Simulation summary

compound, symmetry, functional, mean Bader basin volume (Cu) [Å³], mean Bader basin volume (Co) [Å³], mean Bader basin volume (P) [Å³], mean Bader basin volume (O) [Å³]
monoclinic Cu3Co(PO4)4, "Pm, no. 6", r²SCAN+U, 10.0, 8.4, 2.8, 14.9